monoclinic HoMn2O4 (P2/m) / r2SCAN+U (remark: 4f moments left out) / largest atomic moment 3.96 μB / magnetisation 0.00 T / lead of parallel spins over the best other order -44 meV per magnetic atom
trigonal Li10N9Zn8 (P31m), neutral N vacancy / r2SCAN / change of the net moment by a vacancy 0.00 μB
monoclinic AsMgTl (P21/m), neutral Mg vacancy, Mg-rich / r2SCAN / formation energy 2.28 eV
trigonal Cs2Ge2In3Pd4 (P-3m1), NM calculation / r2SCAN+rVV10 / volume 27.5 Å³ per atom
triclinic ordered CsSbTe0.5S1.5 (P-1) / HSE06 / calculated least direct gap 2.22 eV / calculated band gap with spin-orbit coupling 2.02 eV
tetragonal As2S2Zn3 (103) (I41/amd) / r2SCAN+rVV10 / surface energy 0.62 J/m²
triclinic IrO32Sr16TaTi6 (P-1) / r2SCANh / net magnetic moment 0.00 μB per atom
orthorhombic AsTe2Zn3 (001) (Cmc21) / r2SCAN / surface energy 0.31 J/m²
hexagonal N4Si2W (P63/mmc) / r2SCAN+rVV10 / shear modulus 102 GPa / Young's modulus 248 GPa
orthorhombic BrIn (Cmcm) / r2SCAN+rVV10 / net magnetic moment 0.00 μB per atom
cubic perovskite O3PbTi / HSE06 / calculated band gap 2.73 eV
hexagonal C2SiZr3 (P63/mmc) / r2SCAN / formation energy -0.92 eV per atom